DFT results

crystal; case; method; remark; result
HfO₂ (Pca2₁) doped with Si at 6.25% of the cation sublattice; film orientation (111), biaxial strain +2%, one Hf₃₀Si₂O₆₄ SQS, switching path: uniform, polar ↔ spacer layer swap; GGA-PBEsol; "not checked against measurements; the polar phase is strongly distorted"; "energy of the reversed state relative to the start, with the dopants left in place -0.8 meV per formula unit; spontaneous polarization (half the charge switched along c) 30.6 μC/cm²"
polar o-HfO₂ co-doped on the cation sublattice with Lu (12.5%) and Nb (12.5%); all stresses relaxed to zero, one SQS model Hf₂₄Lu₄Nb₄O₆₄, homogeneous (not domain-wall) switching with polar and spacer layers swapped; GGA-PBEsol; not checked against measurements; "energy of the reversed state relative to the start, with the dopants left in place -3.4 meV per formula unit; spontaneous polarization (half the charge switched along c) 54.3 μC/cm²"
Ta,N-codoped polar orthorhombic HfO₂ (Pca2₁) with Ta on 3.12% of cation sites and N on 1.56% of anion sites; all stresses relaxed to zero, one SQS model Hf₃₁TaO₆₃N, homogeneous (not domain-wall) switching with polar and spacer layers swapped; r2SCAN+rVV10; not checked against measurements; "energy of the reversed state relative to the start, with the dopants left in place 4.5 meV per formula unit; spontaneous polarization (half the charge switched along c) 54.5 μC/cm²"
polar orthorhombic (space group No. 29) Hf₀.₅Zr₀.₅O₂ co-substituted with La (3.12% of cation sites) and Sc (3.12% of cation sites) plus compensating O-site vacancies (1.56% of O sites); all stresses relaxed to zero, one SQS model Hf₁₅Zr₁₅LaScO₆₃, homogeneous (not domain-wall) switching with polar and spacer layers swapped; GGA-PBEsol; not checked against measurements; "energy of the reversed state relative to the start, with the dopants left in place 15.4 meV per formula unit; spontaneous polarization (half the charge switched along c) 48.9 μC/cm²"
polar o-ZrO₂ co-doped on the cation sublattice with Y (12.5%) and Mo (6.25%); 0 GPa, one Zr₂₆Y₄Mo₂O₆₄ quasirandom supercell, spatially uniform +P to −P switching, tetragonal pathway; r²SCAN; not checked against measurements; "energy of the reversed state relative to the start, with the dopants left in place -2.8 meV per formula unit; spontaneous polarization (half the charge switched along c) 41.7 μC/cm²"
polar orthorhombic (Pca21) HfO2 with Al on 6.25% of the cation sites and compensating vacancies on 1.56% of the O sites; (111) film at +2% biaxial strain, one quasi-random Hf30Al2O63 cell, uniform polarization reversal with the polar and spacer layers swapping roles; r2SCAN+rVV10; not checked against measurements; "energy of the reversed state relative to the start, with the dopants left in place 29.9 meV per formula unit; spontaneous polarization (half the charge switched along c) 37.0 μC/cm²; spontaneous polarization (normal to the film) 21.1 μC/cm²"
polar orthorhombic (Pca21) HfO2 with Sr on 3.12% of the cation sites and compensating vacancies on 1.56% of the O sites; (111) film at +1% biaxial strain, one quasi-random Hf31SrO63 cell, uniform polarization reversal with the polar and spacer layers swapping roles; r2SCAN+rVV10; not checked against measurements; "energy of the reversed state relative to the start, with the dopants left in place 17.0 meV per formula unit; spontaneous polarization (half the charge switched along c) 48.0 μC/cm²; spontaneous polarization (normal to the film) 27.6 μC/cm²"
polar o-phase HfO₂ with Ce replacing 12.5% of the cations plane by plane, in adjacent cation planes normal to its b axis; Hf₂₈Ce₄O₆₄ cell at zero stress, coherent polarization reversal along the Pbcm pathway, O ions moving across the cation planes; LDA; not checked against measurements; "energy of the reversed state relative to the start, with the dopants left in place -0.2 meV per formula unit; spontaneous polarization (half the charge switched along c) 72.4 μC/cm²"
polar o-Hf₀.₅Zr₀.₅O₂ with 6.25% of the cations replaced by Sc and 1.56% of the O sites left vacant as compensation; (001)-oriented film at +1% epitaxial strain, biaxial, one Hf₁₅Zr₁₅Sc₂O₆₃ special quasirandom structure, uniform switching through the t-phase; r²SCAN; not checked against measurements; "energy of the reversed state relative to the start, with the dopants left in place 6.6 meV per formula unit; spontaneous polarization (half the charge switched along c) 44.9 μC/cm²"
polar o-ZrO₂ co-doped on the cation sublattice with La (3.12%) and Nb (3.12%); all stresses relaxed to zero, one SQS model Zr₃₀LaNbO₆₄, homogeneous (not domain-wall) switching with polar and spacer layers swapped; LDA; not checked against measurements; "energy of the reversed state relative to the start, with the dopants left in place 0.0 meV per formula unit; spontaneous polarization (half the charge switched along c) 55.5 μC/cm²"
polar orthorhombic (Pca21) HfO2 with Zr on 75% of the cation sites; stress-free, one quasi-random Zr24Hf8O64 cell, uniform polarization reversal with the polar and spacer layers swapping roles; r2SCAN+rVV10; not checked against measurements; "energy of the reversed state relative to the start, with the dopants left in place 0.1 meV per formula unit; spontaneous polarization (half the charge switched along c) 53.7 μC/cm²"
polar orthorhombic (Pca21) HfO2 with Ce on 6.25% of the cation sites, with the dopants filling adjacent cation planes in turn, normal to the polar phase's c axis; stress-free, Hf30Ce2O64 cell, uniform polarization reversal with the polar and spacer layers swapping roles; r2SCAN+rVV10; not checked against measurements; "energy of the reversed state relative to the start, with the dopants left in place -1.0 meV per formula unit; spontaneous polarization (half the charge switched along c) 51.6 μC/cm²"
polar o-Hf₀.₅Zr₀.₅O₂ with 3.12% of the cations replaced by Cd and 1.56% of the O sites left vacant as compensation; all stresses relaxed to zero, one SQS model Zr₁₆Hf₁₅CdO₆₃, homogeneous (not domain-wall) switching with polar and spacer layers swapped; r2SCAN+rVV10; not checked against measurements; "energy of the reversed state relative to the start, with the dopants left in place 14.7 meV per formula unit; spontaneous polarization (half the charge switched along c) 50.6 μC/cm²"
polar o-ZrO₂ co-doped on the cation sublattice with Y (12.5%) and Ta (12.5%); all stresses relaxed to zero, one SQS model Zr₂₄Y₄Ta₄O₆₄, homogeneous (not domain-wall) switching with polar and spacer layers swapped; r²SCAN; not checked against measurements; "energy of the reversed state relative to the start, with the dopants left in place -6.6 meV per formula unit; spontaneous polarization (half the charge switched along c) 49.6 μC/cm²"
polar orthorhombic (Pca21) ZrO2 with uncompensated vacancies on 6.25% of the O sites; stress-free, Zr32O60 cell, uniform polarization reversal with the polar and spacer layers swapping roles; GGA-PBEsol; "not checked against measurements; an electronic state is unsure; a structure has almost no gap, so the k-mesh may be too coarse"; energy of the reversed state relative to the start, with the dopants left in place 30.2 meV per formula unit
polar orthorhombic (space group No. 29) HfO₂ co-substituted with La (3.12% of cation sites) and Sc (3.12% of cation sites) plus compensating O-site vacancies (1.56% of O sites); all stresses relaxed to zero, one SQS model Hf₃₀LaScO₆₃, homogeneous (not domain-wall) switching with polar and spacer layers swapped; r2SCAN+rVV10; not checked against measurements; "energy of the reversed state relative to the start, with the dopants left in place 18.2 meV per formula unit; spontaneous polarization (half the charge switched along c) 48.9 μC/cm²"
Ta,N-codoped polar orthorhombic ZrO₂ (Pca2₁) with Ta on 3.12% of cation sites and N on 1.56% of anion sites; all stresses relaxed to zero, one SQS model Zr₃₁TaO₆₃N, homogeneous (not domain-wall) switching with polar and spacer layers swapped; GGA-PBEsol; not checked against measurements; "energy of the reversed state relative to the start, with the dopants left in place 6.6 meV per formula unit; spontaneous polarization (half the charge switched along c) 54.8 μC/cm²"
polar o-ZrO₂ with 6.25% of the cations replaced by Sc and 1.56% of the O sites left vacant as compensation; film orientation (001), biaxial strain +2%, one Zr₃₀Sc₂O₆₃ SQS, switching path: uniform, polar ↔ spacer layer swap; r2SCAN+rVV10; not checked against measurements; "energy of the reversed state relative to the start, with the dopants left in place 6.8 meV per formula unit; spontaneous polarization (half the charge switched along c) 41.9 μC/cm²"
ZrO₂ (Pca2₁) doped with Ge at 6.25% of the cation sublattice; all stresses relaxed to zero, one SQS model Zr₃₀Ge₂O₆₄, homogeneous (not domain-wall) switching with polar and spacer layers swapped; r²SCAN; not checked against measurements; "energy of the reversed state relative to the start, with the dopants left in place 0.0 meV per formula unit; spontaneous polarization (half the charge switched along c) 40.3 μC/cm²"
polar o-HfO₂ co-doped on the cation sublattice with Sc (6.25%) and Nb (6.25%); all stresses relaxed to zero, one SQS model Hf₂₈Sc₂Nb₂O₆₄, homogeneous (not domain-wall) switching with polar and spacer layers swapped; r²SCAN; not checked against measurements; "energy of the reversed state relative to the start, with the dopants left in place 1.3 meV per formula unit; spontaneous polarization (half the charge switched along c) 52.4 μC/cm²"
polar orthorhombic (Pca21) Hf0.5Zr0.5O2 with Gd on 3.12% of the cation sites, Ga on 3.12% of the cation sites and compensating vacancies on 1.56% of the O sites; stress-free, one quasi-random Hf15Zr15GdGaO63 cell, uniform polarization reversal through the tetragonal structure; LDA; not checked against measurements; "energy of the reversed state relative to the start, with the dopants left in place 21.6 meV per formula unit; spontaneous polarization (half the charge switched along c) 49.6 μC/cm²"
polar o-ZrO₂ co-doped on the cation sublattice with La (3.12%) and Ta (3.12%); all stresses relaxed to zero, one SQS model Zr₃₀LaTaO₆₄, homogeneous (not domain-wall) switching with polar and spacer layers swapped; r2SCAN+rVV10; not checked against measurements; "energy of the reversed state relative to the start, with the dopants left in place 0.0 meV per formula unit; spontaneous polarization (half the charge switched along c) 52.6 μC/cm²"
polar o-ZrO₂ co-doped on the cation sublattice with Y (6.25%) and Ta (6.25%); all stresses relaxed to zero, one SQS model Zr₂₈Y₂Ta₂O₆₄, homogeneous (not domain-wall) switching with polar and spacer layers swapped; LDA; not checked against measurements; "energy of the reversed state relative to the start, with the dopants left in place -1.6 meV per formula unit; spontaneous polarization (half the charge switched along c) 56.0 μC/cm²"
polar orthorhombic (space group No. 29) HfO₂ co-substituted with La (3.12% of cation sites) and Gd (3.12% of cation sites) plus compensating O-site vacancies (1.56% of O sites); all stresses relaxed to zero, one SQS model Hf₃₀LaGdO₆₃, homogeneous (not domain-wall) switching with polar and spacer layers swapped; GGA-PBEsol; not checked against measurements; "energy of the reversed state relative to the start, with the dopants left in place 17.8 meV per formula unit; spontaneous polarization (half the charge switched along c) 48.5 μC/cm²"
polar orthorhombic (Pca21) Hf0.5Zr0.5O2 with La on 3.12% of the cation sites, Ga on 3.12% of the cation sites and compensating vacancies on 1.56% of the O sites; stress-free, one quasi-random Hf15Zr15LaGaO63 cell, uniform polarization reversal with the polar and spacer layers swapping roles; r2SCAN+rVV10; not checked against measurements; "energy of the reversed state relative to the start, with the dopants left in place 18.3 meV per formula unit; spontaneous polarization (half the charge switched along c) 47.8 μC/cm²"
polar orthorhombic Hf₀.₅Zr₀.₅O₂ doped with 6.25% Sc (cation-site basis) with both compensating (1.56%) and uncompensated (1.56%) vacancies on the O sites; all stresses relaxed to zero, one SQS model Hf₁₅Zr₁₅Sc₂O₆₂, homogeneous (not domain-wall) switching with polar and spacer layers swapped; GGA-PBEsol; not checked against measurements; "energy of the reversed state relative to the start, with the dopants left in place 18.3 meV per formula unit; spontaneous polarization (half the charge switched along c) 49.1 μC/cm²"
ZrO₂ (Pca2₁) doped with Sn at 6.25% of the cation sublattice; all stresses relaxed to zero, one SQS model Zr₃₀Sn₂O₆₄, homogeneous (not domain-wall) switching with polar and spacer layers swapped; r2SCAN+rVV10; not checked against measurements; "energy of the reversed state relative to the start, with the dopants left in place 0.0 meV per formula unit; spontaneous polarization (half the charge switched along c) 51.6 μC/cm²"
polar orthorhombic Hf₀.₅Zr₀.₅O₂ doped with 6.25% Al (cation-site basis) with both compensating (1.56%) and uncompensated (1.56%) vacancies on the O sites; all stresses relaxed to zero, one SQS model Hf₁₅Zr₁₅Al₂O₆₂, homogeneous (not domain-wall) switching with polar and spacer layers swapped; r²SCAN; not checked against measurements; "energy of the reversed state relative to the start, with the dopants left in place 37.5 meV per formula unit; spontaneous polarization (half the charge switched along c) 46.8 μC/cm²"
polar o-Hf₀.₅Zr₀.₅O₂ co-doped on the cation sublattice with Lu (12.5%) and Ta (12.5%); all stresses relaxed to zero, one SQS model Hf₁₂Zr₁₂Lu₄Ta₄O₆₄, homogeneous (not domain-wall) switching with polar and spacer layers swapped; LDA; not checked against measurements; "energy of the reversed state relative to the start, with the dopants left in place -5.3 meV per formula unit; spontaneous polarization (half the charge switched along c) 56.6 μC/cm²"
polar orthorhombic (Pca21) HfO2 with Zr on 75% of the cation sites, with the dopants filling adjacent cation planes in turn, normal to the polar phase's a axis; stress-free, Zr24Hf8O64 cell, uniform polarization reversal with the polar and spacer layers swapping roles; r2SCAN+rVV10; not checked against measurements; "energy of the reversed state relative to the start, with the dopants left in place 0.0 meV per formula unit; spontaneous polarization (half the charge switched along c) 53.8 μC/cm²"
ZrO₂ (Pca2₁) doped with Si at 6.25% of the cation sublattice; all stresses relaxed to zero, one SQS model Zr₃₀Si₂O₆₄, homogeneous (not domain-wall) switching with polar and spacer layers swapped; r2SCAN+rVV10; not checked against measurements; "energy of the reversed state relative to the start, with the dopants left in place 0.0 meV per formula unit; spontaneous polarization (half the charge switched along c) 39.8 μC/cm²"
polar o-Hf₀.₅Zr₀.₅O₂ co-doped on the cation sublattice with Y (3.12%) and Ta (3.12%); all stresses relaxed to zero, one SQS model Hf₁₅Zr₁₅YTaO₆₄, homogeneous (not domain-wall) switching with polar and spacer layers swapped; GGA-PBEsol; not checked against measurements; "energy of the reversed state relative to the start, with the dopants left in place -0.1 meV per formula unit; spontaneous polarization (half the charge switched along c) 54.0 μC/cm²"